formula & symmetry & system & theory & remark & migration barrier (in all three dimensions) [eV] \\
\hline
bixbyite Y2O3 & Ia-3 & Ti diffusing interstitially, charge state +4 & r²SCAN & r2SCAN's barrier changed by -0.51 eV from the smaller supercell to the larger, so it may not be converged in the cell's size & 1.83 \\